Calculated properties

a-InGaZnO₄ terminated by OH at an areal density of 6.9 nm⁻², loss peak (mostly the C-C stretch of CH3 bonded to C) in the infrared difference spectrum (after less before, reacting groups only, field normal to the surface, 20 cm-1 line width) of the step O-SiH2(NHtBu)* + H2O → O-SiH2(OH)* + tBuNH2 (earlier: SiH2(NHtBu)2 binds at O-H and loses NHtBu as tBuNH2), lateral cell size 1.2 nm² by r2SCAN+rVV10 (remark: not checked against measurements; one small patch, and a learned potential made the glass; the product may have lower forms) → IR intensity loss per cell (equivalent single line of the same peak height) 21 km/mol
(101) surface of α-cristobalite SiO₂ with 4.9 Q³ silanols/nm², loss peak (mostly the antisymmetric C-H stretch of CH3 bonded to Si) in the infrared difference spectrum (after less before, reacting groups only, field normal to the surface, 20 cm-1 line width) of the step O-SiMe3* + AlMe3 → O-AlMe2* + SiMe4 (earlier: SiMe3(NMe2) binds at O-H and loses NMe2 as HNMe2), lateral cell size 1.6 nm² by r2SCAN+rVV10 (remark: not checked against measurements; the product may have lower forms) → IR intensity loss per cell (equivalent single line of the same peak height) 16 km/mol